Within DFT-PBEsol, CaC2-type barium dioxide (100) (3.8 Å film) is found to have a surface energy γ of 0.70 J/m2. ordered Cd0.2Hg0.8S0.4Se0.6 (010) (space group Imm2) (8.5 Å film) was studied in SOGGA (remark: doubtful: it includes the strain energy of another functional's geometry), where its surface energy γ equals 0.23 J/m2. The (0001) surface of PdNi2Sn4 (space group R-3m) (8.9 Å film) was studied in DFT-r2SCAN, where its surface energy γ equals 0.91 J/m2. Within DFT-PBEsol, the (010) surface of CsI2Br (space group Pnma) (13.1 Å film) is found to have a surface energy γ of 0.07 J/m2. Within r2SCAN+SOC, Cu2Pt3Mo (101) (space group P4/mmm) (8.0 Å film) (remark: doubtful: it includes the strain energy of another functional's geometry) is found to have a surface energy γ of 2.24 J/m2. Fe4MoTa (10-10) (space group P-3m1) (4.0 Å film) was studied in PBEsol+SOC, where its surface energy γ equals 3.32 J/m2. Within DFT-r2SCAN, the (11-20) surface of WMoGe2 (space group P-6m2) (7.9 Å film) is found to have a surface energy γ of 2.15 J/m2. Within DFT-PBEsol, InCd2CuS4 (100) (space group I-42m) (11.3 Å film) is found to have a surface energy γ of 0.94 J/m2. Al3NiMn2 (101) (space group P4/mmm) (8.0 Å film) was studied in DFT-HSE06 (remark: doubtful: it includes the strain energy of another functional's geometry), where its surface energy γ equals 1.58 J/m2. The (001) surface of CaSn2Bi2 (space group Cmcm) (6.9 Å film) was studied in DFT-PBEsol, where its surface energy γ equals 0.60 J/m2. In2Au4Sb (10-11) (space group R-3m) (15.6 Å film) was studied in DFT-PBEsol, where its surface energy γ equals 0.52 J/m2. Sc6Se2S3 (010) (space group C2/m) (11.0 Å film) was studied in DFT-HSE06 (remark: doubtful: it includes the strain energy of another functional's geometry), where its surface energy γ equals 0.99 J/m2. Within DFT-r2SCAN, Au2Pd6Pt (100) (space group C2/m) (12.5 Å film) is found to have a surface energy γ of 1.62 J/m2. CoIrTa (10-10) (space group P6_3/mmc) (14.6 Å film) was studied in vdW-DF-cx (remark: doubtful: it includes the strain energy of another functional's geometry), where its surface energy γ equals 3.03 J/m2. Within DFT-PBEsol, the (010) surface of PdAu2Sn4 (space group C2/m) (4.2 Å film) is found to have a surface energy γ of 0.77 J/m2. Within DFT-r2SCAN, the (11-20) surface of Nb2W3Mo4 (space group P-3m1) (4.5 Å film) is found to have a surface energy γ of 2.99 J/m2.